| compound | space group | system | functional | remark | result |
|---|---|---|---|---|---|
| intermetallic Fe2Co3Pt3 | Pmmm, orthorhombic | Cu_Fe, 1 in every 8 substituted | vdW-DF2 | - | D(E) averaged from about 0.4 eV below to about 0.4 eV above EF 1.114 states/eV per atom; near-EF spin polarization -36.92 %; total spin moment per cell 42.52 Bohr magnetons; maximum site-projected spin moment 2.804 Bohr magnetons |
| magnesium iridium phosphide (MgIrP) | Pnma, orthorhombic | P_Mg×, 24-atom supercell | hybrid DFT (HSE06) | - | D(E) averaged from about 0.4 eV below to about 0.4 eV above EF 0.246 states/eV per atom |
| Ag3Cl5F | Imm2, orthorhombic | - | SCAN+rVV10 | - | D(E) averaged from about 0.4 eV below to about 0.4 eV above EF 0.609 states/eV per atom |
| intermetallic Ru2Ni3PtAl6 | P4/mmm, tetragonal | Ge_Al (site 1 of 3), doped with 16.7% germanium | r2SCAN+SOC | - | D(E) averaged from about 0.4 eV below to about 0.4 eV above EF 0.403 states/eV per atom |
| NiAs-type AlAs | - | - | hybrid DFT (HSE06) | doubtful | D(E) averaged from about 0.4 eV below to about 0.4 eV above EF 0.183 states/eV per atom |
| Hf2VCN2 | P3m1 | - | BEEF-vdW | - | D(E) averaged from about 0.4 eV below to about 0.4 eV above EF 0.412 states/eV per atom |
| Pd3HfTe7Se | P3m1, trigonal | Br_Te (site 2 of 7), 1 in every 21 substituted | optB88-vdW | - | D(E) averaged from about 0.4 eV below to about 0.4 eV above EF 0.429 states/eV per atom |
| intermetallic Ti5AuIn4 | P4/mmm, tetragonal | In_Ti× (site 2 of 3), 40-atom supercell | DFT (r2SCAN) | - | D(E) averaged from about 0.4 eV below to about 0.4 eV above EF 0.793 states/eV per atom |
| Rh | Fm-3m | Co substituting for Rh, 1 in 27 | vdW-DF-C09 | - | D(E) averaged from about 0.4 eV below to about 0.4 eV above EF 1.452 states/eV per atom; near-EF spin polarization 1.65 %; total spin moment per cell 1.745 Bohr magnetons; maximum site-projected spin moment 1.333 Bohr magnetons |
| intermetallic Pt2PdAu9 | P4/mmm, tetragonal | Zn_Au (site 2 of 4), 1 in every 18 substituted | DFT (PBEsol) | - | D(E) averaged from about 0.4 eV below to about 0.4 eV above EF 0.386 states/eV per atom |
| copper tin arsenide (Cu5SnAs) | P4/mmm, tetragonal | - | r2SCAN+SOC | - | D(E) averaged from about 0.4 eV below to about 0.4 eV above EF 0.262 states/eV per atom |
| intermetallic TaRh7 | Fm-3m, cubic | - | r2SCAN+D3(BJ)-ATM | - | D(E) averaged from about 0.4 eV below to about 0.4 eV above EF 0.991 states/eV per atom |
| Ti7HfC2N2 | Pmm2, orthorhombic | F_N (next to 2 Hf and 4 Ti), 1 in every 6 substituted | DFT (PBEsol) | - | D(E) averaged from about 0.4 eV below to about 0.4 eV above EF 0.578 states/eV per atom |
| calcium lanthanum nitride (Ca2LaN2) | C2/m, monoclinic | - | rev-vdW-DF2 | - | D(E) averaged from about 0.4 eV below to about 0.4 eV above EF 0.215 states/eV per atom |
| lanthanum zinc rhodium germanide (LaZnRhGe2) | I-4m2, tetragonal | C_i×, 25-atom supercell | r2SCAN+SOC | - | D(E) averaged from about 0.4 eV below to about 0.4 eV above EF 0.408 states/eV per atom |
| SrCu2Al3 | Cmcm | neutral Cu vacancy, 24-atom cell | r2SCAN+D3(BJ)-ATM+SOC | - | D(E) averaged from about 0.4 eV below to about 0.4 eV above EF 0.277 states/eV per atom |